PbSnCl4, two-dimensional (2D) nanosheet, uniaxial Δa/a0 = +1%, with a the shortest lattice vector / HSE06@PBE (remark: doubtful: the step to a band edge, which was taken from another method's bands, may not hold here) / VBM depth below vacuum: 7.4 eV
chromium germanium tritelluride, two-dimensional (2D) nanosheet / DFT-PBE / VBM depth below vacuum: 4.8 eV